DFT-PBEsol run on (001) SrTiO3/BaZrO3 perovskite SL, 3 and 1 cation planes in turn, stress-free, space group Pc, pseudocubic axes a ≤ b (remark: not checked against measurements; omits the quantum motion that keeps real SrTiO3 non-polar) finished: mean polar displacement Δ_Ti along a = 0.116 Å, average b-axis polar displacement of titanium atoms = 0.116 Å, average polar displacement of Ti along c = 0.044 Å
r²SCAN+rVV10 run on TiO2:Al (rutile, 2 Al_Ti + 1 V_O in 8 f.u.), lowest arrangement found, (101) film at -2% biaxial strain, space group P1, the ideal rutile cell's axes (remark: not checked against measurements; undoped rutile TiO2 comes out much too soft; includes local shifts around the defects) finished: mean polar displacement Δ_Ti along a = 0.027 Å, average b-axis polar displacement of titanium atoms = 0.028 Å, average polar displacement of Ti along c = 0.043 Å, P_ion (formal charges) = 10.3 μC cm⁻²
DFT-PBEsol run on TiO2:La (rutile, 2 La_Ti + 1 V_O in 8 f.u.), lowest arrangement found, stress-free, space group P1, the ideal rutile cell's axes a ≤ b (remark: not checked against measurements; the rutile cell is probably only metastable; the rutile cell is partly reconstructed; undoped rutile TiO2 comes out much too soft; includes local shifts around the defects) finished: mean polar displacement Δ_Ti along a = 0.040 Å, average b-axis polar displacement of titanium atoms = 0.032 Å, average polar displacement of Ti along c = 0.027 Å, P_ion (formal charges) = 6.1 μC cm⁻²
DFT (LDA) run on perovskite CaTiO3, (001) film at +1% biaxial strain, space group P21, pseudocubic axes a ≤ b (remark: not checked against measurements; functionals disagree on how polar it is; its symmetry isn't settled) finished: mean polar displacement Δ_Ti along a = 0.019 Å, average b-axis polar displacement of titanium atoms = 0.000 Å, average polar displacement of Ti along c = 0.000 Å
DFT-PBEsol run on Ba-doped anatase TiO2 with 1 Ba substituting for Ti and 1 oxygen vacancy per 16 formula units, lowest arrangement found, stress-free, space group P1, the ideal anatase cell's axes a ≤ b (remark: not checked against measurements; the anatase cell is partly reconstructed; functionals disagree on whether it's polar; includes local shifts around the defects) finished: mean polar displacement Δ_Ti along a = 0.007 Å, average b-axis polar displacement of titanium atoms = 0.044 Å, average polar displacement of Ti along c = 0.044 Å
DFT-PBEsol run on perovskite (CaTiO3)_8 containing 4 Ca-site La and 4 Ti-site Ga, one quasi-random cell, stress-free, space group P1, pseudocubic axes a ≤ b ≤ c (remark: not checked against measurements; the perovskite cell's tilts and polarity may come from its cation order; includes local shifts around the defects) finished: mean polar displacement Δ_Ti along a = 0.017 Å, average b-axis polar displacement of titanium atoms = 0.020 Å, average polar displacement of Ti along c = 0.024 Å
r²SCAN+rVV10 run on Zr-substituted perovskite SrTiO3 (1 Zr on Ti sites per 4 formula units), (001) film clamped to the lattice of SrRuO3, space group P4, pseudocubic axes a ≤ b (remark: not checked against measurements; functionals give different space groups; for one orientation of the dopants; omits the quantum motion that keeps real SrTiO3 non-polar; includes local shifts around the defects) finished: mean polar displacement Δ_Ti along a = 0.000 Å, average b-axis polar displacement of titanium atoms = 0.000 Å, average polar displacement of Ti along c = 0.094 Å
r²SCAN+rVV10 run on rutile-type TiO2 with 1 N and 1 F substituted on the O sublattice per 8-formula-unit cell, lowest arrangement found, stress-free, space group Cm, the ideal rutile cell's axes a ≤ b (remark: not checked against measurements; undoped rutile TiO2 comes out much too soft; includes local shifts around the defects) finished: mean polar displacement Δ_Ti along a = 0.012 Å, average b-axis polar displacement of titanium atoms = 0.012 Å, average polar displacement of Ti along c = 0.022 Å, P_ion (formal charges) = 5.8 μC cm⁻²
DFT-PBEsol run on rutile TiO2 with 1 Pb for Ti and 2 Ta for Ti in 8 formula units, lowest arrangement found, stress-free, space group Cm, the ideal rutile cell's axes a ≤ b (remark: not checked against measurements; undoped rutile TiO2 comes out much too soft; includes local shifts around the defects) finished: mean polar displacement Δ_Ti along a = 0.124 Å, average b-axis polar displacement of titanium atoms = 0.124 Å, average polar displacement of Ti along c = 0.060 Å
DFT-PBEsol run on anatase TiO2 with 2 Sc for Ti and 1 O vacancy in 24 formula units, lowest arrangement found, stress-free, space group Pmm2, the ideal anatase cell's axes a ≤ b (remark: not checked against measurements; includes local shifts around the defects) finished: mean polar displacement Δ_Ti along a = 0.000 Å, average b-axis polar displacement of titanium atoms = 0.000 Å, average polar displacement of Ti along c = 0.007 Å, P_ion (formal charges) = 1.0 μC cm⁻²
DFT-PBEsol run on periodic (001) heterostructure of rutile-structured TiO2 and SnO2, 3 and 3 cation planes in turn, stress-free, space group Amm2, the ideal rutile cell's axes a ≤ b (remark: not checked against measurements; undoped rutile TiO2 comes out much too soft) finished: mean polar displacement Δ_Ti along a = 0.081 Å, average b-axis polar displacement of titanium atoms = 0.081 Å, average polar displacement of Ti along c = 0.000 Å
DFT (LDA) run on perovskite BaTiO3 with 2 La for Ba and 1 Ba vacancy in 8 formula units, lowest arrangement found, stress-free, space group Cm, pseudocubic axes a ≤ b ≤ c (remark: not checked against measurements; functionals disagree on how polar it is; includes local shifts around the defects) finished: mean polar displacement Δ_Ti along a = 0.036 Å, average b-axis polar displacement of titanium atoms = 0.022 Å, average polar displacement of Ti along c = 0.022 Å